Simulation summary

When rock-salt TmTe (space group Fm-3m, #225) (4f electrons treated as valence) is calculated with HSE06, the zone-centre transverse optical phonon frequency is 101 cm⁻¹. When it is measured, the zone-centre TO phonon is 115 cm⁻¹ (IR reflectivity).
We ran PET-OMAD, harmonic, on a structure that the potential relaxed and DFT didn't on zinc-blende ZnS (space group F-43m, #216) and found that its zone-centre transverse optical phonon frequency is 278 cm⁻¹. Experiment gives it a zone-centre TO phonon of 279 cm⁻¹ (zincblende).
We ran PBEsol on ZnTe (space group F-43m) and found that its zone-centre transverse optical phonon frequency is 181 cm⁻¹. In experiments on it, the zone-centre TO phonon is 177 cm⁻¹ (300 K).
When nantokite (CuCl) is calculated with optB88-vdW, the zone-centre transverse optical phonon frequency is 144 cm⁻¹. When it is measured, the zone-centre TO phonon is 166 cm⁻¹ (zinc blende, 190 K, Raman).
We ran revPBE on perovskite TaKO$_{3}$ (remark: the highest polar mode's) and found that its zone-centre transverse optical phonon frequency is 487 cm⁻¹.
When tetragonal GaAgS$_{2}$ is calculated with r2SCAN+D4 (remark: the highest polar mode's), the zone-centre transverse optical phonon frequency is 367 cm⁻¹.
We ran OFR2 on rock-salt SrSe and found that its zone-centre transverse optical phonon frequency is 139 cm⁻¹. As measured, SrSe (Fm-3m) has a zone-centre TO phonon of 141 cm⁻¹.
We ran r2SCAN0 on chalcopyrite SnZnP$_{2}$ (space group I-42d, #122) (remark: the highest polar mode's) and found that its zone-centre transverse optical phonon frequency is 372 cm⁻¹.
We ran r2SCAN on CsCl-type CsI and found that its zone-centre transverse optical phonon frequency is 57.0 cm⁻¹. As measured, CsI (Pm-3m) has a zone-centre TO phonon of 62 cm⁻¹ (infrared reflectivity oscillator fit).
We ran PBEsol on rock-salt RbF (space group Fm-3m) and found that its zone-centre transverse optical phonon frequency is 147 cm⁻¹. Experiment gives RbF (Fm-3m) a zone-centre TO phonon of 156 cm⁻¹ (infrared reflectivity oscillator fit).
When 1T-SnS$_{2}$ is calculated with PBE (remark: the highest polar mode's), the zone-centre transverse optical phonon frequency is 335 cm⁻¹.
We ran revPBE on 2H-WSe$_{2}$ (space group P6$_{3}$/mmc, #194) (remark: it relaxed far from the starting structure; the highest polar mode's) and found that its zone-centre transverse optical phonon frequency is 295 cm⁻¹.
We ran r2SCAN+D4 on t-Na$_{3}$SbS$_{4}$ (remark: the highest polar mode's) and found that its zone-centre transverse optical phonon frequency is 394 cm⁻¹.
When monoclinic W$_{2}$LuKO$_{8}$ (space group C2/c, #15) is calculated with r2SCANh (remark: the highest polar mode's), the zone-centre transverse optical phonon frequency is 946 cm⁻¹.
We ran r2SCAN+rVV10 on NaI (space group Fm-3m) and found that its zone-centre transverse optical phonon frequency is 126 cm⁻¹. In the lab, it shows a zone-centre TO phonon of 115.5 cm⁻¹ (290 K).
We ran LAK on ceria (CeO$_{2}$) (space group Fm-3m, #225) and found that its zone-centre transverse optical phonon frequency is 243 cm⁻¹. In the lab, it shows a zone-centre TO phonon of 283 cm⁻¹ (fluorite, ceramic, F1u mode, IR reflectivity fit).
We ran PBE+D3 on MgO and found that its zone-centre transverse optical phonon frequency is 395 cm⁻¹. In experiments on it, the zone-centre TO phonon is 400 cm⁻¹ (NaCl type, infrared reflectivity oscillator fit).
When CsCl-type CsBr is calculated with PBEsol, the zone-centre transverse optical phonon frequency is 68.7 cm⁻¹. As measured, it has a zone-centre TO phonon of 73.8 cm⁻¹.
When cubic LiH (space group Fm-3m, #225) is calculated with PET-MAD, harmonic, on a structure that the potential relaxed and DFT didn't, the zone-centre transverse optical phonon frequency is 605 cm⁻¹. Experimentally, it has a zone-centre TO phonon of 584 cm⁻¹ (table mostly at 300 K).
We ran r2SCAN+D4 on tetragonal BiOBr (remark: the highest polar mode's) and found that its zone-centre transverse optical phonon frequency is 474 cm⁻¹.
We ran r2SCAN+D4 on delafossite CuInO2 (space group R-3m) (remark: the highest polar mode's) and found that its zone-centre transverse optical phonon frequency is 623 cm⁻¹.
We ran revPBE on zinc-blende HgSe (space group F-43m) and found that its zone-centre transverse optical phonon frequency is 101 cm⁻¹. As measured, it has a zone-centre TO phonon of 130 cm⁻¹.
When diamond cubic Si (space group Fd-3m) is calculated with r2SCAN+D4, the zone-centre transverse optical phonon frequency is 523 cm⁻¹ and the LO phonon frequency at Γ is 523 cm⁻¹. Measurements on it find a zone-centre TO phonon of 518 cm⁻¹ (300 K) and a zone-centre LO phonon of 15.53 THz (degenerate LO and TO at zone centre).
When CaO is calculated with PBE+D3, the zone-centre transverse optical phonon frequency is 276 cm⁻¹. When it is measured, the zone-centre TO phonon is 295 cm⁻¹.